Mo substituting for Si at the coincidence interface of Si-terminated CoSi2(111) with β-Si3N4(0001), one solute atom per 0.49 nm², matched at 4:1 surface cells, rotated by 0°, Si3N4 strained by -1.2% and -1.2% by r2SCAN meta-GGA (remark: not checked against measurements; an idealized interface, with no sites tried inside the Si3N4; depends on the coverage, as the cell is narrow; the fracture surfaces are metastable) -> substitutional-solute segregation energy to the CoSi2 fracture surface from bulk CoSi2 (negative for favorable segregation) -0.41 eV
CH3CHOH adsorbed on Mo(110) with a precoverage of 2.7 CH2CHCH2 nm⁻², cell cross-section 1.12 nm^2 by RPBE//rev-vdW-DF2 (remark: the same calculation in rev-vdW-DF2 missed its lab check on clean surfaces) -> formation energy relative to CH4(g), H2O(g) and H2(g) 2.70 eV, coverage-induced change in adsorption energy from the clean surface (positive if weaker) 0.56 eV
Ag atom inserted into amorphous Ru50Zr50, largest-void insertion with ionic relaxation, mean of the per-site values by r2SCAN meta-GGA (remark: a learned potential made the glass) -> q_Bader(Ag) at the lowest-barrier saddle point -0.90 e, Bader volume of Ag at the saddle point of the lowest-barrier hop 20.9 Å³, Ag magmom at the transition state of the easiest hop 0 μB, Ag nearest-neighbor distance in the transition state of the easiest hop 2.63 Å
bare (101)-oriented anatase TiO2 substrate, ordered monolayer of the carboxylic acid C9H18O2 (R-COOH → RCOO* + H*, R = octyl, H* on a surface anion) by rev-vdW-DF2 (remark: this kind of calculation missed its lab check) -> energetically most favorable coverage on a per-molecule basis (out of 2.58, 3.45 and 5.17) 3.45 molecules/nm²
otherwise bare GaAs (110) face strained −3.0% parallel to the surface, reaction H* + H* → H2(g) (recombinative desorption) at two bonded surface atoms (Ga-H and As-H), periodic surface cell, 1.27 nm² by HSE06-D3(BJ)//r²SCAN+rVV10 (remark: not checked against measurements) -> E_rxn to fully separated products 0.17 eV, E_rxn, adsorbed final state, no desorption 0.07 eV, desorption energy of the gaseous product 0.11 eV
the aqueous conversion of [Cd(C6H6O7)(H2O)3] (distorted octahedral, singlet, ligand bound by 1 alcohol OH and 2 carboxyl O, protonated at carboxyl O and coordinated alcohol O) to [Cd(C6H6O7)(H2O)5] (octahedral, singlet, ligand bound by 1 carboxyl O, protonated at alcohol O and carboxyl O), balanced by liquid water; ligand, in any protonation state: citrate by r²SCAN-D4/SMD//B3LYP-D4 with no outer waters (remark: not checked against measurements) -> ΔG° at 25 °C 12.1 kJ mol⁻¹
vacuum-separated ZrO2 (001) slab containing 6 cation planes and constructed from the non-centrosymmetric orthorhombic structure (space group Pca2_1), polar axis along c, 1×2 supercell (53 Å²) with 2 OH⁻ adsorbed on the positive surface and 2 H⁺ on the negative, 1 Sn substituting for Zr in the positive surface's outermost cation layer by one-shot HSE06 on r²SCAN+rVV10 orbitals and geometries (remark: not checked against measurements) -> solution energy (taking up rutile SnO2 and giving off monoclinic ZrO2) -0.024 eV per Sn
surface-hydroxylated α-Al2O3(0001) with bridge-bonded OH at an areal density of 15.3 nm⁻², band of the symmetric Si-Cl stretch of Cl bonded to Si (mixed with the motion of the slab's own bonds; skeletal bend at Al bonded to six O; one mode per cell) at the reacting site after the step O-H* + Si(nPr)Cl3 → O-Si(nPr)Cl2* + HCl, supercell cross-section 1.4 nm² by rev-vdW-DF2 (remark: not checked against measurements; the product may have lower forms; less sure, as it couples to atoms that were held) -> out-of-plane IR intensity per cell 5.0 km/mol
amorphous SiO2 of ordinary density, built by bond switching, reaction Si-O + HBr → Si-Br + H-O of one molecule with one Si-O bond, mean over 3 typical bonds by r²SCAN on r²SCAN+rVV10 geometries (remark: the same calculation in r2SCAN+rVV10 missed its lab check on reaction energies; the glass is a bond-switching model; at some sites the attacked bond doesn't fully break) -> reaction energy ΔE referenced to the isolated molecule and the bare glass, negative if favorable 1.81 eV
the reaction H2* → 2 H* on Si-terminated IrSi(011) (axes b < a < c) precovered with 8.9 Cl per nm², 1.57 nm² cell by harmonic transition-state theory on optB88-vdW//rev-vdW-DF2 (remark: the same calculation in rev-vdW-DF2 missed its lab check on clean surfaces' barriers) -> base-10 logarithm of the forward reaction rate constant in s⁻¹ at 200 °C 12.1, base-10 logarithm of the forward reaction rate constant in s⁻¹ at 300 °C 12.2, base-10 logarithm of the forward reaction rate constant in s⁻¹ at 400 °C 12.3, log10 of the reverse rate constant in s⁻¹ at 300 °C, per site at unit coverages 5.0, base-10 logarithm of the reaction probability per incident gas molecule at 300 °C, if not blocked by the layer -3.1
YF3 (010), reaction Y* + F* + SiBr4(g) → YBr* + SiFBr3(g) at a top Y atom (originally bonded to 8 F), 1.66 nm^2 surface supercell by HSE06-D3(BJ)//r²SCAN+rVV10 (remark: not checked against measurements) -> reaction energy ΔE for taking up the ligand -0.49 eV
amorphous In2O3, O atom (neighbours In at 2.14 Å (which has 5 O), In at 2.21 Å (6 O), In at 2.37 Å (6 O), In at 2.46 Å (5 O), In at 2.65 Å (4 O); 2.51 Å from the defect) at an O vacancy holding one H (charge 0; as H on metal; the missing O was bonded to 4 In; nearest metals In at 2.4 Å, In at 2.5 Å, In at 2.5 Å, In at 2.5 Å and In at 2.6 Å) by LAK on r²SCAN geometries (remark: not checked against measurements; a learned potential made the glass; it may ionize in a larger cell; this form is never the stable one in HSE06) -> isotropic hyperfine interaction constant of the ¹⁷O nucleus -61.7 MHz, smallest-magnitude principal value of the ¹⁷O hyperfine tensor -46.4 MHz, intermediate-magnitude principal component of the oxygen-17 hyperfine interaction -46.5 MHz, ¹⁷O hyperfine coupling A_zz (largest-magnitude principal value) -92.2 MHz
the gas-phase dissociative ionization e⁻ + MoMe6 → MoMe5 + CH3⁺ + 2 e⁻ by CCSD(T)//ωB97X-D3(BJ) (remark: not checked against measurements) -> thermodynamic threshold (T = 0 K) 10.90 eV
the aqueous cleavage of the Si-N bond of SiH3-NHSiH3 (a cluster model of hydrogen-rich nitride or polysilazane) by H3PO4, 3 further explicit waters, etchant at 1 mol/L, associative path by ωB97M-V/SMD//B3LYP-D4 (remark: this method missed its lab check) -> E_el(reactant complex) − E_el(separated reactants) -27.7 kJ mol⁻¹, E_el(adduct intermediate) − E_el(separated reactants) -66.6 kJ mol⁻¹, electronic energy ΔE of the second TS (rupture of the Si–N bond) measured from the separated reactants -51.4 kJ mol⁻¹, electronic energy of the product complex relative to the isolated reactants -87.9 kJ mol⁻¹
a-GaZnO (Ga:Zn = 1:2), Zn atom (bonded to 4 O; to 5 O without the defect; 2.73 Å from the defect) at an O vacancy (charge +2; the missing O was bonded to 4 Zn; nearest metals Zn at 2.4 Å, Zn at 2.5 Å, Zn at 2.7 Å, Zn at 2.8 Å and Zn at 3.2 Å) by HSE06 on r²SCAN geometries (remark: such values missed their lab check; a learned potential made the glass; the sign means little, as η is near 1) -> ⁶⁷Zn NMR quadrupolar coupling parameter C_Q 26.3 MHz
In–O bond cleavage in InCl2(H2O)-OIn(OH)2(H2O) (a cluster model of In2O3) by OH⁻ in aqueous solution, explicit solvation by 3 extra waters, 1 molar etchant, hydrolytic mechanism by ωB97M-V/SMD//B3LYP-D4 (remark: this method missed its lab check; the metal has fewer neighbors than in many solids, so may react far more easily than its film; the metal may hold too few waters; ωB97M-V's barriers on metals are below measured ones; forms with a further bridge, which can be much lower, were left out) -> maximum Gibbs energy rise from the reactants or any minimum to a later transition state at 25 °C 28.8 kJ mol⁻¹, log₁₀(k_TST/s⁻¹) per bond (25 °C, [etchant] = 1 M) 7.7
bare Ge(100) slab with p(2×2) dimer buckling, C atom (bonded to H and 2 C; one of 2 alike) of intact adsorbed thiophene, at a coverage of 0.78/nm² by r²SCAN+rVV10 -> bond distance R(C–H) 1.08 Å, d_min(C–C) 1.34 Å, longest C–C bond 1.49 Å, vertical offset Δz from the highest non-H atom of the pre-adsorption surface 2.0 Å
gas-phase Al(CH3CH(CH3)O)(CH3)F + HF → Al(CH3CH(CH3)O)F2 + CH4 by ωB97X-D3(BJ) -> ΔS_rxn at 298 K and 1 bar -9.2 J/(mol K), vibrational zero-point term in Δ_rH 6.2 kJ mol⁻¹
H-terminated diamond(100)-(2×1), one H per dimer atom, etch step (*C)2(*CH)CH + HCl(g) → (*C)2CHCl + *CH2 (HCl breaking the C-C dimer bond), supercell cross-section 1.01 nm² by HSE06-D3(BJ)//r²SCAN+rVV10 with a ωB97M-V cluster correction (remark: r2SCAN+rVV10 missed its lab check on barriers; a higher saddle may lie on the way; the saddle covers only a later part of the step) -> reaction barrier measured from the adsorbed initial state 2.34 eV, transition state energy E_TS referenced to the free reactants 2.18 eV, E_a,overall (largest value of later-state energy minus earlier-state energy) 2.34 eV
a-InZnO (In:Zn = 1:1), O atom (bonded to 1 In and 3 Zn; 2.65 Å from the defect) at interstitial H (charge -1; as a hydroxyl; nearest metals Zn at 2.4 Å, Zn at 2.5 Å, Zn at 2.8 Å, Zn at 2.8 Å and Zn at 2.8 Å) by LAK on r²SCAN geometries (remark: such values missed their lab check; a learned potential made the glass; it may ionize in a larger cell; metals trap two of the electrons, and in HSE06 such forms are almost never as stable as charge +1; the sign means little, as η is near 1) -> C_Q(¹⁷O) -2.07 MHz
the aqueous cleavage of the Ge-H bond of GeH3-H by water (helped by H3PO4), 3 further explicit waters, etchant at 1 mol/L, direct path with no adduct by ωB97M-V/C-PCM//B3LYP-D4 (remark: this method missed its lab check) -> ΔG of the reactant complex vs. separated reactants (25 °C) 39.1 kJ mol⁻¹, transition-state Gibbs energy with respect to the separated reactants at 25 °C (Ge-O bond forming, Ge-H bond breaking, 2 hydrogen transfers) 185.7 kJ mol⁻¹, ΔG(separated reactants → product complex) at 25 °C 29.2 kJ mol⁻¹
reaction tmeda* → CH3N(CH3)CH2CH2* + N(CH3)2* on Al-terminated Ni2Al3(10-11), tmeda: tetramethylethylenediamine by r²SCAN+rVV10//rev-vdW-DF2 (remark: the same calculation in rev-vdW-DF2 missed its lab check) -> transition-state energy relative to the adsorbed reactant 1.07 eV, transition-state energy relative to the gas-phase reactant -0.69 eV
clean 4H-SiC(11-20) surface, N atom (bonded to 2 C, and to Si of the surface) of intact adsorbed pyridine, at a coverage of 0.93/nm² by HSE06 ΔSCF on r²SCAN+rVV10 geometries (remark: not checked against measurements) -> N 1s CLS relative to N bonded to 2 C in gas-phase pyridine -1.67 eV
AsGaIn≡As• near Al2O3 on As-terminated In0.5Ga0.5As(001), 1.4 Å into the In0.5Ga0.5As from interface 2, the lower As-terminated (001) face of In0.5Ga0.5As against Al2O3, total charge 0, reaction: among the atoms of As-Cl + H2O, a step that breaks As-Cl, Al-O, Al-O and O-H and forms As-O, O-H, O-Al, Al-Cl and Al-O by r²SCAN+rVV10 (remark: one path at one site in one model; an end point may not be fully relaxed; the path dips below its start; not checked against measurements) -> energy of reaction (final minus initial state) 1.36 eV
gas-phase protolysis Sb(N(CH3)2)3 + HCOOH → Sb(N(CH3)2)2(HCOO) + HN(CH3)2 by r²SCAN-D4//ωB97X-D3(BJ) -> heat of reaction ΔH at 298 K -54.5 kJ mol⁻¹
Si3N4 (trisilicon tetranitride) (space group P31c), α-Si3N4-type, shear system (11-20)[0001], remaining stresses relaxed to zero by r2SCAN meta-GGA (remark: the indices depend on the axes' setting, which may be turned 180° about c from the usual one) -> effective elastic constant of the slowest sound wave at shear strain γ = 28% 28.3 GPa
a-GeS2, reaction S-S + CH3OH → S-OCH3 + H-S of one molecule with one S-S bond, average of 3 typical bonds by r²SCAN on r²SCAN+rVV10 geometries (remark: barely checked against measurements; a learned potential made the glass; probably about 0.2 eV too low, to judge by coupled cluster on molecules) -> ΔE‡ (relative to the separated gas molecule and glass) 2.87 eV, energy barrier relative to the most stable pre-reaction complex at the bond 2.90 eV
wurtzite GaN (space group P63mc), Cd on Ga's site next to Zn on Ga's site, in its lowest form at each charge by r2SCAN meta-GGA (remark: not checked against measurements) -> lowest principal value of the defect elastic dipole, q = -1, Fermi energy at the valence-band maximum (expansion positive) 6.4 eV, elastic dipole P_mid (intermediate eigenvalue, positive for outward expansion of the crystal), charge -1, E_F = VBM 12.8 eV, highest elastic dipole principal value for the defect with charge -1, Fermi level at the top of the valence band (expansion positive) 16.1 eV
gas-phase proton-transfer reaction BBr(NH2)2 + NH3 → B(NH2)3 + HBr by transition-state theory with Eckart tunneling on PBE0-D3(BJ)//ωB97X-D3(BJ) (remark: the same calculation in ωB97M-V missed its lab check on rates) -> log10 rate constant (cm3 molecule-1 s-1, 100 °C, high-P limit) -15.5, log10 rate constant (cm3 molecule-1 s-1, 200 °C, high-P limit) -15.0, log10 rate constant (cm3 molecule-1 s-1, 300 °C, high-P limit) -14.7, log10 rate constant (cm3 molecule-1 s-1, 400 °C, high-P limit) -14.5
gaseous AlMe(SiMe3), name: methyl(trimethylsilyl)aluminium by binary-encounter-Bethe (BEB) theory on G0W0 levels//ωB97X-D3(BJ) (remark: not checked against measurements) -> rate coefficient for ionization by electron impact (Maxwell–Boltzmann distribution, k_BT_e = 2 eV) 1.4e-15 m³/s, rate coefficient for ionization by electron impact (Maxwell–Boltzmann distribution, k_BT_e = 3 eV) 7.7e-15 m³/s, rate coefficient for ionization by electron impact (Maxwell–Boltzmann distribution, k_BT_e = 5 eV) 3.9e-14 m³/s, rate coefficient for ionization by electron impact (Maxwell–Boltzmann distribution, k_BT_e = 10 eV) 1.7e-13 m³/s
inward diffusion of N at the Si-terminated C49-TiSi2(021) surface, axes a < c < b, 1.2 N atoms/nm², from its most stable site up to 2.37 Å deep to that 2.37 to 4.73 Å deep by RPBE on rescaled rev-vdW-DF2 geometries (remark: not checked against measurements; the real surface would probably be partly covered by its own adatoms) -> overall ΔE‡ (no ZPE correction) 1.52 eV
aqueous etching of the Hf–O linkage of the cluster Hf(OH)3-OY(OH)2(H2O), a model of doped or mixed HfO2, by HF, 3 additional explicit H₂O, etchant at 1 mol L⁻¹, path starting with binding of the new group at the metal center by PBE0-D3(BJ)/SMD//B3LYP-D4 (remark: this method missed its lab check; a structure keeps a stray imaginary mode; includes the metal's uptake of water; the metal may hold too few waters; forms with a further bridge, which can be much lower, were left out) -> G_rel of the intermediate after coordination of a new non-water ligand to the metal and before bond cleavage (25 °C, reference: separated reactants) -128.1 kJ mol⁻¹